Simulation summary

Within HSE06-D3(BJ)//r2SCAN+rVV10, the etch step (*O)2SiF2 + HF(g) → (*O)SiF3 + *OH (HF breaking the Si-O back bond, with a neighbouring group of the surface as the proton's relay) on OH-covered SiO<sub>2</sub> (0001) surface (α-quartz model) with 9.7 silanediol-type hydroxyls per nm², counted as OH (cell area 1.44 nm²) (remark: r2SCAN+rVV10 missed its lab check on barriers; a higher saddle may lie on the way; the saddle covers only a later part of the step) is found to have an energy barrier from the adsorbed state of 1.28 eV. The reaction PH2* + H* → PH* + H2(g) (elimination from an adsorbed fragment; the group's H leaves with the other site's H) at two bonded surface atoms (Ge-PH2 and Ge-H) on otherwise H-covered Ge(110) (1.36 nm² cell) was studied in r2SCAN+rVV10 (remark: not checked against measurements), where its barrier height equals 2.02 eV and its overall reaction barrier, maximum energy rise from any state to a subsequent state, including product desorption equals 2.02 eV.